Computed values

1. missing O atom with added F near the Al2O3-on-As-terminated-GaAs(001) interface, a-Al2O3, 1.8 Å from interface 1 = upper As-terminated GaAs(001) surface in contact with Al2O3: HSE06 (remark: one site in one model; not checked against measurements) binding energy of F referenced to interstitial F (5.4 Å into the amorphous Al2O3), Fermi energy at the VBM of GaAs, positive = bound 1.72 eV